Calculations on the reaction TaCl5(g) + 3/2 Si3H8(g) → TaSi2(s) + 5/2 SiCl2(g) + 6 H2(g) with optB88-vdW//rev-vdW-DF2 (remark: this method missed its lab check, putting depositions too far uphill) yield a reaction energy (electronic) of 2.01 eV, a reaction Gibbs energy at 200 °C with all gaseous species at partial pressures of 1 bar of -1.61 eV, a reaction Gibbs energy at 300 °C with all gaseous species at partial pressures of 1 bar of -2.29 eV and a reaction Gibbs energy at 400 °C with all gaseous species at partial pressures of 1 bar of -2.97 eV.
Calculations on the reaction Rh(C2H4)2(acac)(g) + 3 NH3(g) → Rh(s) + 2 C2H4(g) + 3 HCN(g) + 2 CO(g) + 13/2 H2(g) (acac: acetylacetonate) with rev-vdW-DF2 (remark: this method missed its lab check, putting depositions too far uphill) yield a reaction energy (electronic) of 9.76 eV, a reaction Gibbs energy at 200 °C with all gaseous species at partial pressures of 1 bar of 1.70 eV, a reaction Gibbs energy at 300 °C with all gaseous species at partial pressures of 1 bar of 0.37 eV and a reaction Gibbs energy at 400 °C with all gaseous species at partial pressures of 1 bar of -0.96 eV.
With r2SCAN+rVV10//rev-vdW-DF2, we obtain for the reaction Ir(C2H4)2(acac)(g) + 23/2 N2O(g) → Ir(s) + 2 C2H4(g) + 5 CO2(g) + 23/2 N2(g) + 7/2 H2O(g) (acac: acetylacetonate) (remark: this method missed its lab check, putting depositions too far uphill) a reaction energy (electronic) of -28.09 eV, a reaction Gibbs energy at 200 °C with all gaseous species at partial pressures of 1 bar of -35.57 eV, a reaction Gibbs energy at 300 °C with all gaseous species at partial pressures of 1 bar of -36.98 eV and a reaction Gibbs energy at 400 °C with all gaseous species at partial pressures of 1 bar of -38.41 eV.
With rev-vdW-DF2, we obtain for the reaction 3 Ir(CH2CHCH2)(CO)3(g) + 5 SiH3CH3(g) → Ir3Si5(s) + 3 CH3CHCH2(g) + 5/2 C2H4(g) + 9 CO(g) + 17/2 H2(g) (remark: this method missed its lab check, putting depositions too far uphill) a reaction energy (electronic) of 3.01 eV, a reaction Gibbs energy at 200 °C with all gaseous species at partial pressures of 1 bar of -6.93 eV, a reaction Gibbs energy at 300 °C with all gaseous species at partial pressures of 1 bar of -8.78 eV and a reaction Gibbs energy at 400 °C with all gaseous species at partial pressures of 1 bar of -10.63 eV.
With r2SCAN+rVV10//rev-vdW-DF2, we obtain for the reaction 2/3 Al(CH3)3(g) + MoI4(g) → Mo(s) + 2/3 AlI3(g) + 2 CH3I(g) (remark: this method missed its lab check, putting depositions too far uphill) a reaction energy (electronic) of -0.53 eV, a reaction Gibbs energy at 200 °C with all gaseous species at partial pressures of 1 bar of -0.92 eV, a reaction Gibbs energy at 300 °C with all gaseous species at partial pressures of 1 bar of -1.00 eV and a reaction Gibbs energy at 400 °C with all gaseous species at partial pressures of 1 bar of -1.08 eV.
Calculations on the reaction 1/2 [RhCl(CO)2]2(g) + 4/3 SiH3CH3(g) → RhSi(s) + 1/3 SiHCl3(g) + 2 CO(g) + 11/6 H2(g) + 4/3 CH3(g) with optB88-vdW//rev-vdW-DF2 (remark: this method missed its lab check, putting depositions too far uphill) yield a reaction energy (electronic) of 2.06 eV, a reaction Gibbs energy at 200 °C with all gaseous species at partial pressures of 1 bar of -0.51 eV, a reaction Gibbs energy at 300 °C with all gaseous species at partial pressures of 1 bar of -0.98 eV and a reaction Gibbs energy at 400 °C with all gaseous species at partial pressures of 1 bar of -1.45 eV.
With r2SCAN+rVV10//rev-vdW-DF2, we obtain for the reaction 2 Ru(acac)2(CO)2(g) + 9 SiH2Cl2(g) → Ru2Si3(s) + 6 SiCl2(g) + 6 C2H2(g) + 12 CO(g) + 14 H2(g) + 6 HCl(g) (acac: acetylacetonate) (remark: this method missed its lab check, putting depositions too far uphill) a reaction energy (electronic) of 45.71 eV, a reaction Gibbs energy at 200 °C with all gaseous species at partial pressures of 1 bar of 19.52 eV, a reaction Gibbs energy at 300 °C with all gaseous species at partial pressures of 1 bar of 14.84 eV and a reaction Gibbs energy at 400 °C with all gaseous species at partial pressures of 1 bar of 10.14 eV.
With r2SCAN+rVV10//rev-vdW-DF2, we obtain for the reaction Ti(CH3CH(CH3)O)4(g) + 3/2 [AlCl3]2(g) + 5/2 H2(g) → Al3Ti(s) + 4 CH3C(CH3)O(g) + 9 HCl(g) (remark: this method missed its lab check, putting depositions too far uphill) a reaction energy (electronic) of 17.61 eV, a reaction Gibbs energy at 200 °C with all gaseous species at partial pressures of 1 bar of 11.02 eV, a reaction Gibbs energy at 300 °C with all gaseous species at partial pressures of 1 bar of 9.79 eV and a reaction Gibbs energy at 400 °C with all gaseous species at partial pressures of 1 bar of 8.58 eV.
With r2SCAN+rVV10//rev-vdW-DF2, we obtain for the reaction RuCl2(CO)3(g) + 1/2 N2H4(g) → Ru(s) + 3 CO(g) + 1/2 N2(g) + 2 HCl(g) (remark: this method missed its lab check, putting depositions too far uphill) a reaction energy (electronic) of 2.40 eV, a reaction Gibbs energy at 200 °C with all gaseous species at partial pressures of 1 bar of -0.59 eV, a reaction Gibbs energy at 300 °C with all gaseous species at partial pressures of 1 bar of -1.13 eV and a reaction Gibbs energy at 400 °C with all gaseous species at partial pressures of 1 bar of -1.66 eV.
Calculations on the reaction 1/2 [Cu(Me-amd)]2(g) + 8/3 [AlH(CH3)2]2(g) → CuAl(s) + 1/3 Al(Me-amd)(CH3)2(g) + 2/3 AlH2(Me-amd)(g) + 10/3 Al(CH3)3(g) + 2 H2(g) (Me-amd: N,N'-dimethylacetamidinate) with r2SCAN+rVV10//rev-vdW-DF2 (remark: this method missed its lab check, putting depositions too far uphill) yield a reaction energy (electronic) of -0.10 eV, a reaction Gibbs energy at 200 °C with all gaseous species at partial pressures of 1 bar of -2.64 eV, a reaction Gibbs energy at 300 °C with all gaseous species at partial pressures of 1 bar of -3.12 eV and a reaction Gibbs energy at 400 °C with all gaseous species at partial pressures of 1 bar of -3.60 eV.
With rev-vdW-DF2, we obtain for the reaction Sc(Me-amd)3(g) + 3 AlH3(N(CH3)3)(g) → Al3Sc(s) + 3 N(CH3)3(g) + 3 CH3CHNCH3(g) + 3 HCN(g) + 6 H2(g) (Me-amd: N,N'-dimethylacetamidinate) (remark: this method missed its lab check, putting depositions too far uphill) a reaction energy (electronic) of 8.18 eV, a reaction Gibbs energy at 200 °C with all gaseous species at partial pressures of 1 bar of 0.21 eV, a reaction Gibbs energy at 300 °C with all gaseous species at partial pressures of 1 bar of -1.26 eV and a reaction Gibbs energy at 400 °C with all gaseous species at partial pressures of 1 bar of -2.73 eV.
With r2SCAN+rVV10//rev-vdW-DF2, we obtain for the reaction RuCp2(g) + 1/2 Si2H6(g) → RuSi(s) + 2 CpH(g) + 1/2 H2(g) (remark: this method missed its lab check, putting depositions too far uphill) a reaction energy (electronic) of -1.40 eV, a reaction Gibbs energy at 200 °C with all gaseous species at partial pressures of 1 bar of -2.09 eV, a reaction Gibbs energy at 300 °C with all gaseous species at partial pressures of 1 bar of -2.24 eV and a reaction Gibbs energy at 400 °C with all gaseous species at partial pressures of 1 bar of -2.39 eV.
Calculations on the reaction Mo((CH3)3CN)2(N(CH3)2)2(g) + Si2H6(g) → MoSi2(s) + (CH3)3CNH2(g) + CH3C(CH2)CH3(g) + 2 CH3NCH2(g) + 2 H2(g) + NH3(g) with rev-vdW-DF2 (remark: this method missed its lab check, putting depositions too far uphill) yield a reaction energy (electronic) of -0.34 eV, a reaction Gibbs energy at 200 °C with all gaseous species at partial pressures of 1 bar of -3.70 eV, a reaction Gibbs energy at 300 °C with all gaseous species at partial pressures of 1 bar of -4.37 eV and a reaction Gibbs energy at 400 °C with all gaseous species at partial pressures of 1 bar of -5.03 eV.
Calculations on the reaction 7 NiSi2(s) + Ni(CH2CHCH2)2(g) → 8 NiSi(s) + 6 SiC(s) + 5 H2(g) with optB88-vdW//rev-vdW-DF2 (remark: this method missed its lab check, putting depositions too far uphill) yield a reaction energy (electronic) of -6.10 eV, a reaction Gibbs energy at 200 °C with all gaseous species at partial pressures of 1 bar of -8.66 eV, a reaction Gibbs energy at 300 °C with all gaseous species at partial pressures of 1 bar of -8.99 eV and a reaction Gibbs energy at 400 °C with all gaseous species at partial pressures of 1 bar of -9.33 eV.
Calculations on the reaction 11/2 [Al(N(CH3)2)3]2(g) + RuF5(g) → RuAl6(s) + 5 Al(N(CH3)2)2F(g) + 23/2 HN(CH3)2(g) + 23/2 CH3NCH2(g) with rev-vdW-DF2 (remark: this method missed its lab check, putting depositions too far uphill) yield a reaction energy (electronic) of 16.45 eV, a reaction Gibbs energy at 200 °C with all gaseous species at partial pressures of 1 bar of -3.05 eV, a reaction Gibbs energy at 300 °C with all gaseous species at partial pressures of 1 bar of -6.80 eV and a reaction Gibbs energy at 400 °C with all gaseous species at partial pressures of 1 bar of -10.53 eV.
With RPBE//rev-vdW-DF2, we obtain for the reaction 4 Al(C2H5)3(g) + 2 Ti(CH3)Cl3(g) → TiAl2(s) + 2 Al(C2H5)2Cl(g) + TiCl4(g) + 9 C2H2(g) + 14 H2(g) (remark: this method missed its lab check, putting depositions too far uphill) a reaction energy (electronic) of 24.97 eV, a reaction Gibbs energy at 200 °C with all gaseous species at partial pressures of 1 bar of 9.62 eV, a reaction Gibbs energy at 300 °C with all gaseous species at partial pressures of 1 bar of 7.10 eV and a reaction Gibbs energy at 400 °C with all gaseous species at partial pressures of 1 bar of 4.54 eV.
With rev-vdW-DF2, we obtain for the reaction 3 Pt(MeCp)(CH3)3(g) + 1/2 Si2Cl6(g) → Pt3Si(s) + 3 cyclo[C(CH2)CHCHCHCH](g) + 9/4 C2H4(g) + 9/2 CH4(g) + 3 HCl(g) (remark: this method missed its lab check, putting depositions too far uphill) a reaction energy (electronic) of -0.38 eV, a reaction Gibbs energy at 200 °C with all gaseous species at partial pressures of 1 bar of -6.87 eV, a reaction Gibbs energy at 300 °C with all gaseous species at partial pressures of 1 bar of -8.07 eV and a reaction Gibbs energy at 400 °C with all gaseous species at partial pressures of 1 bar of -9.25 eV.
With r2SCAN+rVV10//rev-vdW-DF2, we obtain for the reaction 3 Rh(CH2CHCH2)(CO)2(g) + 4 SiH4(g) → Rh3Si4(s) + 3 CH3CHCH2(g) + 6 CO(g) + 13/2 H2(g) (remark: this method missed its lab check, putting depositions too far uphill) a reaction energy (electronic) of -3.80 eV, a reaction Gibbs energy at 200 °C with all gaseous species at partial pressures of 1 bar of -9.04 eV, a reaction Gibbs energy at 300 °C with all gaseous species at partial pressures of 1 bar of -10.08 eV and a reaction Gibbs energy at 400 °C with all gaseous species at partial pressures of 1 bar of -11.11 eV.
Calculations on the reaction 27/4 RhSi(s) + [RhCl3]2(g) → 7/4 Rh5Si3(s) + 3/2 SiCl4(g) with rev-vdW-DF2 (remark: this method missed its lab check, putting depositions too far uphill) yield a reaction energy (electronic) of -7.29 eV, a reaction Gibbs energy at 200 °C with all gaseous species at partial pressures of 1 bar of -7.53 eV, a reaction Gibbs energy at 300 °C with all gaseous species at partial pressures of 1 bar of -7.58 eV and a reaction Gibbs energy at 400 °C with all gaseous species at partial pressures of 1 bar of -7.62 eV.
Calculations on the reaction Mo3Si(s) + MoO2Cl2(g) → MoCl2(s) + SiO2(s) + 3 Mo(s) with optB88-vdW//rev-vdW-DF2 (remark: this method missed its lab check, putting depositions too far uphill) yield a reaction energy (electronic) of -4.03 eV, a reaction Gibbs energy at 200 °C with all gaseous species at partial pressures of 1 bar of -2.81 eV, a reaction Gibbs energy at 300 °C with all gaseous species at partial pressures of 1 bar of -2.58 eV and a reaction Gibbs energy at 400 °C with all gaseous species at partial pressures of 1 bar of -2.35 eV.
With optB88-vdW//rev-vdW-DF2, we obtain for the reaction Ru(cymene)(tmm)(g) → Ru(s) + 9 C(s) + 5 CH4(g) (cymene: p-cymene, tmm: trimethylenemethane) (remark: this method missed its lab check, putting depositions too far uphill) a reaction energy (electronic) of -5.65 eV, a reaction Gibbs energy at 200 °C with all gaseous species at partial pressures of 1 bar of -8.27 eV, a reaction Gibbs energy at 300 °C with all gaseous species at partial pressures of 1 bar of -8.75 eV and a reaction Gibbs energy at 400 °C with all gaseous species at partial pressures of 1 bar of -9.22 eV.
With r2SCAN+rVV10//rev-vdW-DF2, we obtain for the reaction 5/2 TiAl(s) + TiF4(g) → 7/6 Ti3Al(s) + 4/3 AlF3(s) (remark: this method missed its lab check, putting depositions too far uphill) a reaction energy (electronic) of -2.84 eV, a reaction Gibbs energy at 200 °C with all gaseous species at partial pressures of 1 bar of -1.70 eV, a reaction Gibbs energy at 300 °C with all gaseous species at partial pressures of 1 bar of -1.48 eV and a reaction Gibbs energy at 400 °C with all gaseous species at partial pressures of 1 bar of -1.27 eV.
With r2SCAN+rVV10//rev-vdW-DF2, we obtain for the reaction CoCp(CO)2(g) + AlI3(g) + 5/2 H2(g) → CoAl(s) + CH3CHCH2(g) + C2H4(g) + 2 CO(g) + 3/2 I2(g) (remark: this method missed its lab check, putting depositions too far uphill) a reaction energy (electronic) of 2.61 eV, a reaction Gibbs energy at 200 °C with all gaseous species at partial pressures of 1 bar of 1.96 eV, a reaction Gibbs energy at 300 °C with all gaseous species at partial pressures of 1 bar of 1.77 eV and a reaction Gibbs energy at 400 °C with all gaseous species at partial pressures of 1 bar of 1.59 eV.
Calculations on the reaction [CoCl2]2(g) → 2 CoCl2(s) with r2SCAN+rVV10//rev-vdW-DF2 (remark: this method missed its lab check, putting depositions too far uphill) yield a reaction energy (electronic) of -3.19 eV, a reaction Gibbs energy at 200 °C with all gaseous species at partial pressures of 1 bar of -1.95 eV, a reaction Gibbs energy at 300 °C with all gaseous species at partial pressures of 1 bar of -1.71 eV and a reaction Gibbs energy at 400 °C with all gaseous species at partial pressures of 1 bar of -1.47 eV.